Simulation summary

rev-vdW-DF2 gives hexagonal PbMgS2 in P-6m2, No. 187 a calculated band gap Eg of 0.0 eV. r2SCAN meta-GGA predicts that a sheet of W3S5Se (+0.75% uniaxial strain along a shortest lattice vector) has a me* of 0.30 m_0. r2SCAN meta-GGA predicts that ZnVCrO4 in Imma has a total magnetic moment per atom of 0.0 μ_B/atom. MACE-MPA-0 (machine-learned potential) gives orthorhombic Al3As2P in Cmc2_1, No. 36 (remark: without LO-TO splitting) a highest optical phonon frequency at Γ of 384 cm⁻¹. r2SCAN meta-GGA predicts that rhombohedral NbSSe in R3m, No. 160 (biaxially strained by +1.6% in the (0001) plane) has a density of states within about 0.2 eV of the Fermi energy of 0.913 states/eV per atom and an average electron speed at the Fermi level of 2.224 10⁵ m/s. MACE-MPA-0 (machine-learned potential) predicts that wurtzite indium antimonide (at 0.5 GPa) has a bulk modulus B of 42 GPa. Measurements on InSb (zincblende, F-43m) at ambient pressure find a bulk modulus of 48.3 GPa. rVV10 gives rhombohedral KO3Br in R3m, No. 160 a calculated Eg (direct) of 3.560 eV. WC gives LaYAl2O6 in P3m1 a me* of 0.42 m_0.